Simulation summary

We ran transition-state theory on rev-vdW-DF2//r2SCAN+rVV10 on the reaction HfCp(NMe2)3 → Hf(C5H5)(NMe2)2* + NMe2* (HfCp(NMe2)3 = (cyclopentadienyl)tris(dimethylamido)hafnium) at a full inhibitor layer of pyrrole (bound by pyrrole → C4H4N* + ½ H2; 4.0 per nm²), less one molecule per cell, on clean (111) surface of copper (1.48 nm² periodic slab, gas held at 10 Pa) (remark: not checked against measurements; a surface atom is drawn up, over an unknown barrier; from a constrained structure, not a true saddle; the inhibitors move aside, over an unknown barrier; the product can fall back, so it assumes a further step that takes 1 s; with estimated vibrations) and found that its log10 of the site-normalized net reaction rate in s⁻¹ at 150 °C, with competing channels neglected is -15.8, its log10 of the site-normalized net reaction rate in s⁻¹ at 250 °C, with competing channels neglected is -16.1 and its log10 of the site-normalized net reaction rate in s⁻¹ at 350 °C, with competing channels neglected is -16.2.
We ran transition-state theory on HSE06-D3(BJ)//r2SCAN+rVV10 on the reaction O-H* + HfCp(NMe2)3 → O-Hf(C5H5)(NMe2)2* + HNMe2 (HfCp(NMe2)3 = (cyclopentadienyl)tris(dimethylamido)hafnium) at a full inhibitor layer of (dimethylamino)trimethylsilane (bound by SiMe3(NMe2) + H* → SiC3H9* + C2H7N; 2.5 per nm²), less one molecule per cell, on amorphous HfO2 with 6.7 OH per 100 Å² of surface (1.19 nm² periodic slab, gas held at 10 Pa) (remark: not checked against measurements; one patch of a glass that a learned potential made; with estimated vibrations) and found that its log10 of the site-normalized net reaction rate in s⁻¹ at 150 °C, with competing channels neglected is -1.6, its log10 of the site-normalized net reaction rate in s⁻¹ at 250 °C, with competing channels neglected is -2.6 and its log10 of the site-normalized net reaction rate in s⁻¹ at 350 °C, with competing channels neglected is -3.4.
We ran transition-state theory on ωB97M-V//r2SCAN+rVV10 on the reaction C4H11Si* + H* → C4H10 + H2Si* at a full inhibitor layer of butylsilane (bound by SiH3(nBu) + H* → SiC4H11* + H2; 2.7 per nm²) on amorphous Al2O3 with 7.2 OH per 100 Å² of surface (1.11 nm² supercell) (remark: r2SCAN+rVV10 missed its lab check on layers' densities and losses; one patch of a glass that a learned potential made; the loss may only thin the layer; the slab has a lower form; with estimated vibrations) and found that its log10 of the site-normalized net reaction rate in s⁻¹ at 150 °C, with competing channels neglected is -8.8, its log10 of the site-normalized net reaction rate in s⁻¹ at 250 °C, with competing channels neglected is -4.7, its log10 of the site-normalized net reaction rate in s⁻¹ at 350 °C, with competing channels neglected is -1.8 and its log10 of the site-normalized net reaction rate in s⁻¹ at 450 °C, with competing channels neglected is 0.2.
When the reaction Ru(EtCp)2 → C14H17Ru* + H* (by C-H scission; Ru(EtCp)2 = bis(ethylcyclopentadienyl)ruthenium) at a full inhibitor layer of trimethoxy(propyl)silane (bound by Si(nPr)(OMe)3 → SiC5H13O2* + CH2O* + ½ H2; 2.0 per nm²), less one molecule per cell, on bare Mo(110) (1.54 nm² cell, gas at 10 Pa) is calculated with transition-state theory on optB88-vdW//r2SCAN+rVV10 (remark: not checked against measurements; with estimated vibrations), the log10 of the site-normalized net reaction rate in s⁻¹ at 150 °C, with competing channels neglected is 4.2, the log10 of the site-normalized net reaction rate in s⁻¹ at 250 °C, with competing channels neglected is 4.1 and the log10 of the site-normalized net reaction rate in s⁻¹ at 350 °C, with competing channels neglected is 4.1.